DFT results

Q: What does r2SCAN shifted to the HSE06 gap give for Ag7NbS6 (space group Pc)?
A: The refractive index extrapolated to infinite wavelength is 2.77, the electronic contribution to the dielectric constant is 7.65, the real part of the complex refractive index at 589 nm is 3.19, the Δn(λ → ∞) is 0.039, the birefringence (λ = 589 nm) is 0.055 and the direct-transition absorption onset at α = 1 × 10⁴ cm⁻¹ is 2.15 eV.